DFT results

| crystal | case | theory | remark | harmonic ΔG_ads at 200 °C, 10 Pa [eV] | harmonic ΔG_ads at 300 °C, 10 Pa [eV] | harmonic ΔG_ads at 400 °C, 10 Pa [eV] |
|---|---|---|---|---|---|---|
| Ni(EtCp)2 adsorbed on Ni/Si-terminated NiSi(111) | - | optB88-vdW//rev-vdW-DF2 | the same calculation in rev-vdW-DF2 missed its lab check on binding energies | -0.58 | -0.24 | 0.09 |
| MoO2(acac)2 adsorbed on Mo(111) | acac: acetylacetonate | rev-vdW-DF2 | this method missed its lab check on binding energies; some starts fell apart, so it may be short-lived | -5.22 | -4.84 | -4.47 |
| SiI3N(CH3)2 adsorbed on Si-terminated tetragonal MoSi2(112) | - | rev-vdW-DF2 | this method missed its lab check on binding energies | 0.36 | 0.67 | 0.97 |
| SiBr₂I₂ on Si-terminated TiSi(210) (b < c < a setting) | - | rev-vdW-DF2 | this method missed its lab check on binding energies; an adsorbate has partly split; some starts fell apart, so it may be short-lived | -0.88 | -0.62 | -0.35 |
| CH₃CH(CH₃)CH₃ adsorbed on the Ru (0001) facet | - | r²SCAN+rVV10//rev-vdW-DF2 | the same calculation in rev-vdW-DF2 missed its lab check on binding energies | 0.40 | 0.63 | 0.84 |
| Al(CH3)Br2 adsorbed on Al-terminated γ-TiAl(110) | - | r²SCAN+rVV10//rev-vdW-DF2 | the same calculation in rev-vdW-DF2 missed its lab check on binding energies; some starts fell apart, so it may be short-lived; the slab's lower magnetic state isn't used | -0.59 | -0.32 | -0.06 |
| CO₂ adsorbed on the Al/Rh termination of RhAl(110) | - | optB88-vdW//rev-vdW-DF2 | the same calculation in rev-vdW-DF2 missed its lab check on binding energies | 0.61 | 0.86 | 1.10 |
| AlH2(acac) adsorbed on Rh(111) | acac: acetylacetonate | r²SCAN+rVV10//rev-vdW-DF2 | the same calculation in rev-vdW-DF2 missed its lab check on binding energies; some starts fell apart, so it may be short-lived; the slab's lower magnetic state isn't used | -1.93 | -1.62 | -1.32 |
| NH3 adsorbed on Co/Si-terminated CoSi(100) | - | r²SCAN+rVV10//rev-vdW-DF2 | the same calculation in rev-vdW-DF2 missed its lab check on binding energies; the slab's lower magnetic state isn't used | -0.20 | 0.03 | 0.25 |
| CH₃F on the Si-terminated (021) facet of TiSi₂ in the C49 structure (axis convention a < c < b) | - | r²SCAN+rVV10//rev-vdW-DF2 | the same calculation in rev-vdW-DF2 missed its lab check on binding energies | 0.76 | 0.94 | 1.13 |
| HiPr-amd adsorbed on Al/Co-terminated CoAl(110) | HiPr-amd: N,N'-diisopropylacetamidine | rev-vdW-DF2 | this method missed its lab check on binding energies; the program warned about an electronic state | -0.03 | 0.31 | 0.65 |
| SiCl2F2 adsorbed on Si-terminated PtSi(011) (axes b < a < c) | - | optB88-vdW//rev-vdW-DF2 | the same calculation in rev-vdW-DF2 missed its lab check on binding energies | 0.77 | 1.00 | 1.24 |
| Al(N(CH₃)₂)F₂* on Al-terminated RuAl(100) | - | rev-vdW-DF2 | this method missed its lab check on binding energies | -1.50 | -1.21 | -0.92 |
| AlFI2 adsorbed on Al/Ir-terminated IrAl(110) | - | optB88-vdW//rev-vdW-DF2 | the same calculation in rev-vdW-DF2 missed its lab check on binding energies; some starts fell apart, so it may be short-lived | -1.73 | -1.46 | -1.20 |
| atomic Cl adsorbed on W(110) | - | r²SCAN+rVV10//rev-vdW-DF2 | the same calculation in rev-vdW-DF2 missed its lab check on binding energies | -3.42 | -3.21 | -3.00 |
| CO adsorbed on Ir(211) | - | RPBE//rev-vdW-DF2 | the same calculation in rev-vdW-DF2 missed its lab check on binding energies | -0.99 | -0.77 | -0.54 |